LAK on r2SCAN geometries gives GaN (space group P63mc) doped with 1.2×10²¹ cm⁻³ Sc (2.78% of the Ga sublattice) (neutral dopants in a periodic supercell, undoped r2SCAN lattice parameters, without SOC) (remark: not checked against measurements) a ratio of free-carrier concentration in the host bands to dopant concentration of 0.00.